First-principles data

langasite-type TaFe3Sr3Si2O14 was studied in HSE06, where its theoretical Eg equals 4.2 eV. AsTeSe2 (space group P1, no. 1) was studied in HSE06, where its theoretical Eg equals 1.3 eV.